r2SCAN run on HfTiN (space group Cmmm), (010) surface finished: surface formation energy = 2.53 J/m2
r²SCAN+U run on SrLaFeO4 (space group I4mm) finished: elastic shear modulus = 77 GPa, modulus of elasticity in tension = 198 GPa
r²SCAN+U+rVV10 run on columbite-type NiV₂O₆ (space group #60) finished: bulk modulus K = 177 GPa
r²SCAN+D4 run on HfTa2Te6 (space group C2/m) finished: D_calc = 8.38 g cm⁻³, E_hull (compound itself excluded from the hull) = 41 meV atom⁻¹, total DOS at the Fermi energy = 0.51 per eV per atom
r²SCAN+rVV10 run on Cd₅OS₄ (space group #119), (100) facet finished: surface formation energy = 0.61 J/m2
r²SCANh run on Zr₂SiN (space group #194) finished: D_calc = 6.06 g cm⁻³, E_hull (compound itself excluded from the hull) = 247 meV atom⁻¹
r2SCAN run on shandite-type Rh₃Pb₂S₂ finished: D_calc = 9.82 g cm⁻³, E_hull (compound itself excluded from the hull) = -53 meV atom⁻¹, atomization energy per atom = 4.45 eV/atom, total DOS at the Fermi energy = 0.50 per eV per atom; vs experiment: density 9.85 g/cm³ (rhodplumsite)
r²SCAN+DMFT at 600 K with J = 0.89 eV, paramagnetic run on Ca₄Ru₆O₁₉ (space group #197), j: 0.89, double counting: following, kelvin: 600 finished: largest long-time local moment (z component, paramagnetic DMFT) = 2.38 μ_B, largest equal-time local moment along one axis in DMFT = 2.71 μ_B
r2SCAN run on Zr₅Sb₃ (space group #193) finished: ΔEf = -0.77 eV/atom
r²SCAN+rVV10 run on InZr2S4 (space group P2/m) finished: ΔEf = -1.51 eV/atom
r2SCAN run on ScVGe (space group #139), (001) facet finished: WF = 3.08 eV
HSE06 run on CsAlTe₃ (space group #14) finished: calculated Eg^dir = 2.23 eV, calculated band gap in the presence of spin-orbit coupling = 2.07 eV
r²SCAN+rVV10 run on MgGeTeO₆ (space group #149), (0001) facet (remark: may be polar) finished: surface formation energy = 2.46 J/m2
r2SCAN run on Zr₄Cu₃ (space group #139), (001) facet finished: WF = 4.40 eV
r2SCAN run on Mn2Zn5 (space group C2/c) finished: largest site-resolved magnetic moment = 3.73 μ_B, magnetisation μ0M = 0.00 T, magnitude of the spin polarization at the Fermi level = 0.00 %, energy of the lowest non-ferromagnetic order relative to the ferromagnetic state = -33 meV per magnetic atom
r²SCAN+rVV10 run on Cd₂Pb₂As₃P (space group #5) finished: net spin moment = 0.00 μ_B/atom
r2SCAN run on NaGeSb (space group P63mc) finished: elastic shear modulus = 20 GPa, modulus of elasticity in tension = 48 GPa
the study of doping limits (r²SCAN+rVV10, against HSE06's band edges) run on CuAu-ordered GaAlAs2 (space group P-4m2) finished: CBM energy minus n-type Fermi-level pinning energy = -0.23 eV, p-type Fermi level limit above Ev = -0.51 eV
r2SCAN run on Zr₂TaGe₂ (space group #127) finished: crystal elongation from the Wulff construction = 1, flatness of the equilibrium crystal habit = 1.02, area-averaged γ of the equilibrium crystal shape (ECS) = 2.023 J/m2, E_f of a 5 nm nanoparticle = -0.497 eV/atom, sphericity (Wulff construction) = 0.96
r2SCAN run on Zr₃Al (space group #194), (0001) facet finished: surface formation energy = 1.83 J/m2
r2SCAN run on Ce₇Ti₄O₆Se₁₂ (space group #8), (201) facet finished: r²SCAN adsorption energy E_ads of molecularly adsorbed H₂ = -0.17 eV
RPA, on RPBE's structures run on PdThTe₂ (space group #156), (11-20) facet finished: adsorption energy ΔE_ads of H at the random-phase approximation (RPA) level = 0.28 eV
r2SCAN run on W2Si (space group I4/mcm), slab: large finished: ΔE_ads(H₂O) at the r²SCAN level = -1.05 eV, ΔE_ads(NH₃) at the r²SCAN level = -1.56 eV, E_ads(H₂O) − E_ads(NH₃) (r2SCAN) = 0.511 eV
r2SCAN run on Zr₃Al₃C₅ (space group #194) finished: frequency of the lowest Γ-point optical mode = 60 cm-1, maximum phonon frequency ω_max at the Gamma point (no NAC) = 790 cm-1